r²SCAN run on InGaZnO₄ in a low-density amorphous state at 4.75 g/cm³, O atom (bonded to 2 In, 1 Ga and 1 Zn; 3.64 Å from the defect) at interstitial H (charge -1; as a hydroxyl; nearest metals Zn at 2.4 Å, In at 2.6 Å, In at 2.6 Å, In at 2.9 Å and Zn at 3.2 Å) (remark: not checked against measurements; a learned potential made the glass; it may ionize in a larger cell; metals trap two of the electrons, and in HSE06 such forms are almost never as stable as charge +1; without the cell's charged background, about 0.2 eV higher per unit of positive charge; with the core hole its sign may differ) finished: O 1s binding energy shift in the initial-state approximation, relative to the O mean in the pristine film = 0.29 eV, initial-state O 1s core-level binding energy shift relative to the same atom in the defect-free structure = -0.05 eV